DFT results

According to WC, La2MoN2O2 (P-6m2) has a net magnetic moment of 0.14 μB per atom.